Simulation summary

When SnSi10N14 (P21/m) (temperature: 300) is calculated with r2SCAN meta-GGA, the average LTC at 300 K excluding isotope scattering, from r2SCAN Boltzmann transport calculations is 43.74 W/m-K, the four-phonon contribution to the total scattering rate of heat-carrying phonons at 300 K (BTE, r2SCAN) is 3.1 % and the phonon mean free path at 50% cumulative lattice thermal conductivity at 300 K (BTE, r2SCAN) is 66.6 nm.
When WB2S4 (P3m1) (temperature: 300) is calculated with r2SCAN+rVV10, the average LTC at 300 K excluding isotope scattering, from r2SCAN Boltzmann transport calculations is 159.59 W/m-K, the four-phonon contribution to the total scattering rate of heat-carrying phonons at 300 K (BTE, r2SCAN) is 3.0 % and the phonon mean free path at 50% cumulative lattice thermal conductivity at 300 K (BTE, r2SCAN) is 260.8 nm.
When PbZnO2 (Pbca) (temperature: 300) is calculated with r2SCAN meta-GGA, the average LTC at 300 K excluding isotope scattering, from r2SCAN Boltzmann transport calculations is 0.91 W/m-K, the four-phonon contribution to the total scattering rate of heat-carrying phonons at 300 K (BTE, r2SCAN) is 26.3 % and the phonon mean free path at 50% cumulative lattice thermal conductivity at 300 K (BTE, r2SCAN) is 13.8 nm.
We ran r2SCAN meta-GGA on V2Ni2Ga2Ge7 (Imm2) (temperature: 300) and found that its average LTC at 300 K excluding isotope scattering, from r2SCAN Boltzmann transport calculations is 11.32 W/m-K, its four-phonon contribution to the total scattering rate of heat-carrying phonons at 300 K (BTE, r2SCAN) is 4.4 %, its phonon mean free path at 50% cumulative lattice thermal conductivity at 300 K (BTE, r2SCAN) is 121.6 nm and its lattice thermal conductivity enhancement on isotopic purification at 300 K (r2SCAN) is 5.8 %.
We ran r2SCAN meta-GGA on Be2MoO4 (Pnma) (temperature: 300) (remark: without scattering by spins) and found that its average LTC at 300 K excluding isotope scattering, from r2SCAN Boltzmann transport calculations is 5.39 W/m-K.
When In4S3 (Pnnm) (temperature: 300) is calculated with r2SCAN+rVV10, the average LTC at 300 K excluding isotope scattering, from r2SCAN Boltzmann transport calculations is 0.85 W/m-K, the four-phonon contribution to the total scattering rate of heat-carrying phonons at 300 K (BTE, r2SCAN) is 16.3 % and the phonon mean free path at 50% cumulative lattice thermal conductivity at 300 K (BTE, r2SCAN) is 17.2 nm.
When LaTaO4 (lanthanum tantalate) (P2/c) (temperature: 300) is calculated with r2SCAN meta-GGA, the average LTC at 300 K excluding isotope scattering, from r2SCAN Boltzmann transport calculations is 2.50 W/m-K, the four-phonon contribution to the total scattering rate of heat-carrying phonons at 300 K (BTE, r2SCAN) is 8.8 % and the phonon mean free path at 50% cumulative lattice thermal conductivity at 300 K (BTE, r2SCAN) is 6.0 nm.
We ran r2SCAN+rVV10 on WBSe3 (R3m) (temperature: 300) and found that its average LTC at 300 K excluding isotope scattering, from r2SCAN Boltzmann transport calculations is 75.69 W/m-K, its four-phonon contribution to the total scattering rate of heat-carrying phonons at 300 K (BTE, r2SCAN) is 3.1 % and its phonon mean free path at 50% cumulative lattice thermal conductivity at 300 K (BTE, r2SCAN) is 161.1 nm.
When PtSnO4 (Pmn21) (temperature: 300) is calculated with r2SCAN meta-GGA, the average LTC at 300 K excluding isotope scattering, from r2SCAN Boltzmann transport calculations is 32.15 W/m-K, the four-phonon contribution to the total scattering rate of heat-carrying phonons at 300 K (BTE, r2SCAN) is 5.0 % and the phonon mean free path at 50% cumulative lattice thermal conductivity at 300 K (BTE, r2SCAN) is 84.8 nm.
We ran r2SCAN+rVV10 on ordered BeSe0.8S0.2 (R3m) (temperature: 300) and found that its average LTC at 300 K excluding isotope scattering, from r2SCAN Boltzmann transport calculations is 110.53 W/m-K, its four-phonon contribution to the total scattering rate of heat-carrying phonons at 300 K (BTE, r2SCAN) is 6.6 %, its phonon mean free path at 50% cumulative lattice thermal conductivity at 300 K (BTE, r2SCAN) is 129.0 nm and its κL enhancement of the isotopically pure crystal over natural abundance at 300 K in r2SCAN with van der Waals interactions is 80.6 %.